First-principles data

| Compound | Symmetry | Method | Result |
|---|---|---|---|
| NbFeNi | Imma | r2SCAN | log moment slope with log volume 1.56; hydrostatic bulk modulus 190 GPa |
| Y₂TiPd₉ | P4/mmm, #123 | r2SCAN | field gradient Vzz (Y) 0.43 ×10²¹ V/m²; field gradient's asymmetry (Y) 0.00; field gradient Vzz (Ti) -0.67 ×10²¹ V/m²; field gradient's asymmetry (Ti) 0.00; quadrupole coupling size (Ti) 3.98 MHz; highest NQR line (Ti) 0.852 MHz |
| Sr(H₂SO₄)(HSO₄)₂ | P1̄, #2 | r2SCAN+rVV10 | hole mass (along b) 23 m_e |
| V₄AlSnC₂ | P6̄m2, #187 | r2SCAN | elastic constant (C11) 324 GPa; elastic constant (C12) 91.6 GPa; elastic constant (C13) 115 GPa; elastic constant (C33) 312 GPa; elastic constant (C44) 128 GPa |